compound & symmetry & functional & effective mass of electrons [m₀] \\
\hline
RbYSnCl6 & P312 & r2SCAN+rVV10 & 2.80 \\
Ba2Ga6O11 & Pnnm & r²SCAN & 0.35 \\
C20H18O & P-1 & r2SCAN+rVV10 & 8.70 \\
Tl3SmSc2Te6 & C2/m & r2SCAN+rVV10 & 0.89 \\
MgCd2PuO6 & R3 & r²SCAN & 19.00 \\
LaTcO4Cl & C2/m & r²SCAN & 3.40 \\
K2Sr(SO4)2 & R-3m & r²SCAN & 0.51 \\
Ba5P8 & C2/m & r2SCAN+rVV10 & 0.60 \\
LaAl3O6 & C2/c & r²SCAN & 0.49 \\
C4HN7O3 & P21/c & r2SCAN+rVV10 & 6.50 \\
Cs5BiO4F2 & Amm2 & r2SCAN+rVV10 & 1.00 \\
Bi3B7O12 & P-1 & r²SCAN & 0.80 \\